Calculated properties

Compound	Space group	System	Method	Remark	Result
Be2Si2PAs3	C2	-	mTASK	-	hole eff. mass (directional harmonic avg.) 0.257 m_e; median optical excitation energy 6.007 eV
C4H3BrN2	P21/c	-	rVV10	-	hole eff. mass (directional harmonic avg.) 1.867 m_e
C12H14Cl4N4O2Pt	P-1	-	r2SCAN+D3(BJ)	doubtful	hole eff. mass (directional harmonic avg.) 8.246 m_e
skippenite (Bi2Se2Te)	R-3m	+4.5% biaxial strain in the (11-20) plane, other dimensions held	rev-vdW-DF2	-	hole eff. mass (directional harmonic avg.) 0.607 m_e; E_strain 24.39 meV per atom; average in-plane stress (tensile positive) 2.375 GPa
CuAl3As2Te2	P-4m2	-	DFT-PBEsol	-	hole eff. mass (directional harmonic avg.) 0.264 m_e; Voigt–Reuss–Hill shear modulus 30.92 GPa; Young's modulus E in the Hill approximation 80.02 GPa; C11 114.0 GPa; C12 30.44 GPa
K2LiGaF6	Fm-3m	-	DFT-r2SCAN	doubtful	hole eff. mass (directional harmonic avg.) 2.697 m_e
Mn4Si7	P-4c2	-	DFT-PBEsol	-	hole eff. mass (directional harmonic avg.) 1.908 m_e
C8H8N2O2	C2/c	3 GPa	HSE06+D3(BJ)	doubtful	hole eff. mass (directional harmonic avg.) 2.616 m_e
cesium metaarsenite	P3_121	-	DFT (LDA)	-	hole eff. mass (directional harmonic avg.) 0.480 m_e
SrMg2As2O8	P-3	-	AM05	doubtful	hole eff. mass (directional harmonic avg.) 7.833 m_e
MgCd2Hg2S5	R3m	at 4 GPa	DFT-r2SCAN	-	hole eff. mass (directional harmonic avg.) 0.305 m_e
Mg2ZnSnO4	C2/m	-	DFT-r2SCAN	-	hole eff. mass (directional harmonic avg.) 1.097 m_e; median optical excitation energy 4.836 eV
KLiSn4Cl10	I422	3 GPa	revTPSS	-	hole eff. mass (directional harmonic avg.) 1.006 m_e
ZrTiNi2Si2	R3m	-	OFR2	-	hole eff. mass (directional harmonic avg.) 0.947 m_e
Rb2PbF2I4	I4/mmm	on the lattice of Cs2PbF2I4	DFT-r2SCAN	doubtful	hole eff. mass (directional harmonic avg.) 0.867 m_e
InAl5As5Sb	Cm	fixed InAl5P5Sb cell	DFT-PBEsol	-	hole eff. mass (directional harmonic avg.) 0.235 m_e
Mg2Al2O5	P6_3/mmc	-	TASK	-	hole eff. mass (directional harmonic avg.) 2.509 m_e; median optical excitation energy 14.80 eV
Al6Se5S	P3m1	1 GPa	r2SCAN+D3(BJ)	-	hole eff. mass (directional harmonic avg.) 0.468 m_e
Ba2CoZnO2S2	P3m1	+3.6% biaxial strain in (0001), no Poisson relaxation	DFT-PBEsol	-	hole eff. mass (directional harmonic avg.) 1.694 m_e; maximum site-projected spin moment 2.342 μB; E_strain 22.40 meV per atom; average in-plane stress (tensile positive) 4.686 GPa
InAl2P2As	P3m1	-	MVS	-	hole eff. mass (directional harmonic avg.) 0.379 m_e
CH4	I-43m	at 0.5 GPa	DFT-r2SCAN	doubtful	hole eff. mass (directional harmonic avg.) 1.829 m_e
SiH8	I-4m2	2 GPa	r2SCAN+D3(BJ)	-	hole eff. mass (directional harmonic avg.) 1.785 m_e
Sn3NO4F3	R3	-	DFT-PBEsol	-	hole eff. mass (directional harmonic avg.) 3.635 m_e
Sn2HfGeO6	R3	-	TM	-	hole eff. mass (directional harmonic avg.) 0.482 m_e
arsenic pentachloride	C2/m	2 GPa	r2SCAN+D3(BJ)	-	hole eff. mass (directional harmonic avg.) 1.333 m_e
Ga2SeS	P2/m	ε_[010] = +0.5%, uniaxial	DFT-PBEsol	-	hole eff. mass (directional harmonic avg.) 0.555 m_e; E_strain 0.120 meV per atom; axial stress under uniaxial loading (tensile positive) 0.389 GPa
W3MoS8	Imm2	at 8 GPa	rev-vdW-DF2	-	hole eff. mass (directional harmonic avg.) 0.528 m_e
C5FeS5	C2/c	at 2 GPa	rev-vdW-DF2	-	hole eff. mass (directional harmonic avg.) 1.656 m_e
MgCN2	R-3m	-1.5% biaxial strain in the (11-20) plane	DFT (LDA)	-	hole eff. mass (directional harmonic avg.) 1.131 m_e; E_strain 4.647 meV per atom; average in-plane stress (tensile positive) -4.825 GPa
HfZrTiS6	Cm	-	r2SCAN+D3(BJ)	-	hole eff. mass (directional harmonic avg.) 0.712 m_e
C7H3IN4	P2_1	-	optB86b-vdW	-	hole eff. mass (directional harmonic avg.) 2.088 m_e
La2YLuO6	Pm	-	DFT-PBEsol	doubtful	hole eff. mass (directional harmonic avg.) 4.965 m_e